First-principles data

- low-density amorphous InGaZnO4 (5.24 g/cm³), In atom (bonded to 5 O at 1.99 to 2.35 Å), non-defective cell, melt-quench realization 4: LAK on r²SCAN geometries (remark: such values missed their lab check, which had only other elements; a learned potential made the glass; the sign means little, as η is near 1) ¹¹⁵In NQCC (C_Q) -219 MHz